compound & symmetry & case & functional & remark & result \\
\hline
Ti₃Nb₂Ru₃ & Cmmm & - & PET-OMat-S (machine-learned potential) & - & compression modulus 193 GPa \\
AlPSe & P21/m & - & MS2 & - & me* 0.36 m₀ \\
HfMo2O8 & P-3m1 & - & MVS & - & calculated bandgap 4.06 eV \\
Ag₄CuCl₅ & R3m & - & GGA-PBEsol & - & calculated bandgap 0.27 eV \\
TiTaMo₂O₆ & R3 & - & DFT-LDA & - & calculated bandgap 0.00 eV \\
Nb₁₆CuPt & Cmmm & under biaxial strain of +2.4% in the (010) plane & r²SCAN & - & largest Pt–ligand distance in the first coordination shell 2.864 Å; strain perpendicular to the (010) plane -2.849 % \\
TiHfCN & P4/mmm & - & optB88-vdW & without LO-TO splitting & highest-frequency Γ mode without LO–TO splitting 634 1/cm \\
Ba₃ZnP₂O & P4/mmm & - & r²SCAN & - & cell volume per atom 31.2 A^3/atom \\